non-crystalline In–Ga–Zn oxide with [In]:[Ga]:[Zn] = 3:2:1, Ga atom (neighbours O at 1.82, 1.86, 1.88 and 1.93 Å; nearest metal In at 3.10 Å; 3.34 Å from the defect) at an O vacancy holding one H (charge 0; as H on metal; the missing O was bonded to 4 In; nearest metals In at 2.1 Å, In at 2.1 Å, In at 2.1 Å, In at 2.6 Å and In at 2.9 Å) by HSE06 on r²SCAN geometries (remark: not checked against measurements; a learned potential made the glass; it may ionize in a larger cell; this method's Ga and In couplings were 30 to 70% too small in two measured radicals; the isotropic part lacks core polarization; this form is never the stable one in HSE06) -> isotropic hyperfine coupling a<sub>iso</sub> of gallium-69 26.0 MHz, principal value of A(⁶⁹Ga) with the smallest magnitude 24.2 MHz, intermediate-magnitude principal value of the ⁶⁹Ga hyperfine tensor 25.4 MHz, largest-magnitude principal value of the ⁶⁹Ga hyperfine tensor 28.3 MHz
glassy Ga<sub>2</sub>O<sub>3</sub>, Ga atom (neighbours O at 1.82, 1.83, 1.85 and 1.85 Å; nearest metal Ga at 2.96 Å; 2.15 Å from the defect) at an O vacancy with one H 3.4 Å away (charge 0; as H on metal; the missing O was bonded to 3 Ga; the metals nearest to the vacant site are Ga at 2.2 Å, Ga at 2.4 Å, Ga at 2.6 Å, Ga at 3.1 Å and Ga at 3.3 Å) by HSE06 on r²SCAN geometries (remark: not checked against measurements; a learned potential made the glass; this method's Ga and In couplings were 30 to 70% too small in two measured radicals; the isotropic part lacks core polarization; this form is never the stable one in HSE06) -> isotropic hyperfine coupling a<sub>iso</sub> of gallium-69 -13.6 MHz, principal value of A(⁶⁹Ga) with the smallest magnitude -13.3 MHz, intermediate-magnitude principal value of the ⁶⁹Ga hyperfine tensor -13.6 MHz, largest-magnitude principal value of the ⁶⁹Ga hyperfine tensor -13.8 MHz
amorphous GaZnO_x (Ga/Zn = 1/5), Ga atom (neighbours O at 1.82, 1.84, 1.87 and 1.90 Å; nearest metal Zn at 2.77 Å; 4.67 Å from the defect) at an O vacancy holding one H (charge 0; as H on metal; the missing O was bonded to 1 Ga and 2 Zn; nearest metals Zn at 1.6 Å, Ga at 1.9 Å, Zn at 1.9 Å, Zn at 3.1 Å and Zn at 3.5 Å) by LAK on r²SCAN geometries (remark: not checked against measurements; a learned potential made the glass; it may ionize in a larger cell; the isotropic part lacks core polarization; this form is never the stable one in HSE06) -> isotropic hyperfine coupling a<sub>iso</sub> of gallium-69 78.0 MHz, principal value of A(⁶⁹Ga) with the smallest magnitude 75.1 MHz, intermediate-magnitude principal value of the ⁶⁹Ga hyperfine tensor 75.3 MHz, largest-magnitude principal value of the ⁶⁹Ga hyperfine tensor 83.5 MHz
amorphous In-Ga oxide (In:Ga = 1:2), Ga atom (neighbours O at 1.84, 1.85 and 1.85 Å; nearest metal Ga at 3.14 Å; 1.63 Å from the defect) with the most spin in its sphere at an O vacancy (charge +1; the missing O was bonded to 1 In and 2 Ga; nearest metals Ga at 1.6 Å, In at 1.8 Å, Ga at 2.6 Å, Ga at 3.3 Å and In at 3.4 Å) by HSE06 on r²SCAN geometries (remark: not checked against measurements; a learned potential made the glass; this method's Ga and In couplings were 30 to 70% too small in two measured radicals; the isotropic part lacks core polarization; this form is never the stable one in HSE06) -> isotropic hyperfine coupling a<sub>iso</sub> of gallium-69 1416 MHz, principal value of A(⁶⁹Ga) with the smallest magnitude 1349 MHz, intermediate-magnitude principal value of the ⁶⁹Ga hyperfine tensor 1351 MHz, largest-magnitude principal value of the ⁶⁹Ga hyperfine tensor 1547 MHz
non-crystalline In–Ga–Zn oxide with [In]:[Ga]:[Zn] = 1:1:2, Ga atom (neighbours O at 1.81, 1.83 and 1.83 Å; nearest metal Zn at 2.91 Å; 1.77 Å from the defect) with the most spin in its sphere at an O vacancy with one H 4.0 Å away (charge 0; as H on metal; the missing O was bonded to 2 In and 2 Zn; the metals nearest to the vacant site are Ga at 1.8 Å, In at 2.0 Å, Zn at 2.1 Å, Zn at 2.8 Å and Zn at 3.3 Å) by LAK on r²SCAN geometries (remark: not checked against measurements; a learned potential made the glass; the isotropic part lacks core polarization; this form is never the stable one in HSE06) -> isotropic hyperfine coupling a<sub>iso</sub> of gallium-69 813 MHz, principal value of A(⁶⁹Ga) with the smallest magnitude 754 MHz, intermediate-magnitude principal value of the ⁶⁹Ga hyperfine tensor 756 MHz, largest-magnitude principal value of the ⁶⁹Ga hyperfine tensor 927 MHz
non-crystalline In–Ga–Zn oxide with [In]:[Ga]:[Zn] = 1:2:1, Ga atom (neighbours O at 1.84, 1.85 and 1.87 Å; nearest metal Zn at 2.69 Å; 1.87 Å from the defect) with the most spin in its sphere at an O vacancy holding one H (charge 0; as H on metal; the missing O was bonded to 2 Ga and 1 Zn; nearest metals Zn at 1.7 Å, Ga at 1.9 Å, Ga at 1.9 Å, Ga at 3.1 Å and Zn at 3.3 Å) by LAK on r²SCAN geometries (remark: not checked against measurements; a learned potential made the glass; it may ionize in a larger cell; the isotropic part lacks core polarization; this form is never the stable one in HSE06) -> isotropic hyperfine coupling a<sub>iso</sub> of gallium-69 2243 MHz, principal value of A(⁶⁹Ga) with the smallest magnitude 2177 MHz, intermediate-magnitude principal value of the ⁶⁹Ga hyperfine tensor 2178 MHz, largest-magnitude principal value of the ⁶⁹Ga hyperfine tensor 2374 MHz
amorphous InGaZnO4, Ga atom (neighbours O at 1.84, 1.85 and 1.89 Å; nearest metal Zn at 2.90 Å; 1.97 Å from the defect) with the most spin in its sphere at an O vacancy holding one H (charge 0; as H on metal; the missing O was bonded to 1 In, 1 Ga and 2 Zn; nearest metals Ga at 2.0 Å, Zn at 2.2 Å, In at 2.3 Å, Zn at 2.4 Å and In at 3.5 Å) by r2SCAN meta-GGA (remark: not checked against measurements; a learned potential made the glass; it may ionize in a larger cell; this method's Ga and In couplings were 30 to 70% too small in two measured radicals; the isotropic part lacks core polarization; this form is never the stable one in HSE06) -> isotropic hyperfine coupling a<sub>iso</sub> of gallium-69 3247 MHz, principal value of A(⁶⁹Ga) with the smallest magnitude 3177 MHz, intermediate-magnitude principal value of the ⁶⁹Ga hyperfine tensor 3178 MHz, largest-magnitude principal value of the ⁶⁹Ga hyperfine tensor 3386 MHz
amorphous GaZnO_x (Ga/Zn = 1/1), Ga atom (neighbours O at 1.86, 1.86 and 1.89 Å; H at 1.69 Å; nearest metal Zn at 2.82 Å; 1.69 Å from the defect) at an O vacancy holding one H (charge 0; as H on metal; the missing O was bonded to 1 Ga and 2 Zn; nearest metals Ga at 1.7 Å, Zn at 2.0 Å, Zn at 2.1 Å, Ga at 2.9 Å and Zn at 3.3 Å) by HSE06 on r²SCAN geometries (remark: not checked against measurements; a learned potential made the glass; it may ionize in a larger cell; this method's Ga and In couplings were 30 to 70% too small in two measured radicals; the isotropic part lacks core polarization; this form is never the stable one in HSE06) -> isotropic hyperfine coupling a<sub>iso</sub> of gallium-69 75.0 MHz, principal value of A(⁶⁹Ga) with the smallest magnitude 57.0 MHz, intermediate-magnitude principal value of the ⁶⁹Ga hyperfine tensor 64.0 MHz, largest-magnitude principal value of the ⁶⁹Ga hyperfine tensor 105 MHz
amorphous GaZnO_x (Ga/Zn = 2/1), Ga atom (neighbours O at 1.84, 1.91, 1.91, 1.96 and 2.06 Å; nearest metal Zn at 2.82 Å; 4.31 Å from the defect) at an O vacancy holding one H (charge 0; as H on metal; the missing O was bonded to 2 Ga and 1 Zn; nearest metals Ga at 1.7 Å, Ga at 1.9 Å, Zn at 2.0 Å, Zn at 3.1 Å and Ga at 3.3 Å) by HSE06 on r²SCAN geometries (remark: not checked against measurements; a learned potential made the glass; it may ionize in a larger cell; this method's Ga and In couplings were 30 to 70% too small in two measured radicals; the isotropic part lacks core polarization; this form is never the stable one in HSE06) -> isotropic hyperfine coupling a<sub>iso</sub> of gallium-69 93.0 MHz, principal value of A(⁶⁹Ga) with the smallest magnitude 90.0 MHz, intermediate-magnitude principal value of the ⁶⁹Ga hyperfine tensor 90.0 MHz, largest-magnitude principal value of the ⁶⁹Ga hyperfine tensor 98.0 MHz